First-principles data

Mo$_4$Pt$_3$Ag (space group Cmm2, #35), neutral point defect N$_{i}$, 32-site supercell, all Δμ = 0 relative to the elemental phases by HSE06 (remark: doubtful: it includes the strain energy of another functional's geometry) -> formation energy 0.03 eV
KAgC$_2$ (space group P4/mmm, #123), neutral point defect K$_{i}$, 32-site supercell, all Δμ = 0 relative to the elemental phases by r2SCAN+D3(BJ) -> formation energy -0.29 eV
MgPbSn4Se6 (space group P2/m), neutral Se vacancy (site 3 of 4), 24-atom cell, from the pure elements by rSCAN (remark: doubtful: it includes the strain energy of another functional's geometry) -> formation energy 2.30 eV
Mn$_6$BGe$_2$ (space group P-62m, #189), neutral point defect V$_{Mn}$ (14-fold site), 27-site supercell, all Δμ = 0 relative to the elemental phases by MACE-MPA-0 (machine-learned potential) -> formation energy 1.83 eV
MgSc$_4$C$_2$S (space group P-6m2, #187), neutral point defect S$_{C}$, 32-site supercell, all Δμ = 0 relative to the elemental phases by r2SCAN+rVV10 -> formation energy -2.40 eV
VIr$_6$Rh (space group P4/mmm, #123), neutral point defect Ir$_{V}$, 32-site supercell, all Δμ = 0 relative to the elemental phases by PET-OMAD-S (machine-learned potential) -> formation energy 1.88 eV
Hf$_2$ZrVSe$_8$ (space group P2/m, #10), neutral point defect v$_{Hf}$ (site 1 of 2), 24-site supercell, all Δμ = 0 relative to the elemental phases by rVV10 -> formation energy 5.59 eV
MnPd$_7$ (space group Fm-3m, #225), neutral point defect V$_{Mn}$, palladium-rich, 32 atoms/cell by PBEsol (remark: not the ground state) -> formation energy 1.10 eV
KAcSeTe (space group R3m), neutral Ac-on-K antisite, 28-atom cell, from the pure elements by SevenNet-0 (machine-learned potential) -> formation energy -0.64 eV
Pb$_5$SnS$_6$ (space group C2/m, #12), neutral point defect Sn$_{i}$, 36-site supercell, all Δμ = 0 relative to the elemental phases by MACE-MPA-0 (machine-learned potential) -> formation energy 2.30 eV
Cd$_4$Sn$_5$GeO$_{16}$ (space group P-1, #2), neutral point defect V$_{O}$ (site 2 of 8), 52-site supercell, all Δμ = 0 relative to the elemental phases by MACE-MPA-0+D3(BJ) (machine-learned potential) -> formation energy 3.49 eV
PtNiAl$_2$ (space group I-4m2, #119), neutral point defect V$_{Pt}$, 36-site supercell, all Δμ = 0 relative to the elemental phases by OFR2 (remark: doubtful: it includes the strain energy of another functional's geometry) -> formation energy 2.44 eV
Hf$_2$GeSiO$_8$ (space group C2, #5), neutral point defect V$_{Hf}$ (site 2 of 2), 24-site supercell, all Δμ = 0 relative to the elemental phases by MACE-MPA-0 (machine-learned potential) -> formation energy 16.75 eV
Mg$_3$Y$_3$PdGa$_2$ (space group P31m, #157), neutral point defect Pd$_{Ga}$, 27-site supercell, all Δμ = 0 relative to the elemental phases by rMS-RPBEl (remark: doubtful: it includes the strain energy of another functional's geometry) -> formation energy -0.12 eV
Cr$_5$MnSi$_2$ (space group P-4m2, #115), neutral point defect V$_{Mn}$, 32-site supercell, all Δμ = 0 relative to the elemental phases by optB88-vdW (remark: doubtful: it includes the strain energy of another functional's geometry) -> formation energy 2.00 eV
Nb$_2$RuSi$_2$ (space group C2/m, #12), neutral point defect H$_{i}$, 30-site supercell, all Δμ = 0 relative to the elemental phases by HSE06 (remark: doubtful: it includes the strain energy of another functional's geometry) -> formation energy -0.20 eV
Ca$_2$Pd$_3$Ag (space group P6$_3$/mmc, #194), neutral point defect V$_{Ag}$, 36-site supercell, all Δμ = 0 relative to the elemental phases by HSE06 (remark: doubtful: it includes the strain energy of another functional's geometry) -> formation energy 0.89 eV
Cu$_4$In$_3$Sn (space group Pmm2, #25), neutral point defect V$_{Sn}$, 32-site supercell, all Δμ = 0 relative to the elemental phases by SevenNet-0 (machine-learned potential) -> formation energy 0.96 eV
MgCd$_2$Zn$_5$O$_8$ (space group Pm, #6), neutral point defect V$_{Zn}$ (site 3 of 5), 32-site supercell, all Δμ = 0 relative to the elemental phases by optB88-vdW (remark: doubtful: it includes the strain energy of another functional's geometry) -> formation energy 6.50 eV
Zr3TiN4 (space group I4/mmm), neutral H interstitial, 32-atom cell, from the pure elements by HSE06 (remark: doubtful: it includes the strain energy of another functional's geometry) -> formation energy 1.57 eV
TaNbW$_2$Se$_8$ (space group P3m1, #156), neutral point defect V$_{Se}$ (site 2 of 8), 36-site supercell, all Δμ = 0 relative to the elemental phases by PET-OMAD-S (machine-learned potential) (remark: doubtful: it includes the strain energy of another functional's geometry) -> formation energy 3.57 eV
Be$_{17}$Zr$_2$ (space group R-3m, #166), neutral point defect V$_{Be}$ (12-fold site), beryllium-rich, 38 atoms/cell by HSE06 (remark: doubtful: it includes the strain energy of another functional's geometry) -> formation energy 2.14 eV
InAl2N3 (space group R3), neutral Al-on-In antisite (site 2 of 2), 24-atom cell, from the pure elements by MACE-MPA-0 (machine-learned potential) -> formation energy -3.27 eV
Y$_2$Sc$_3$GaN$_6$ (space group C2/m, #12), neutral point defect V$_{Sc}$ (site 2 of 2), 36-site supercell, all Δμ = 0 relative to the elemental phases by r²SCAN (remark: doubtful: a missing or small moment may come from starting with too little spin, or none) -> formation energy 9.57 eV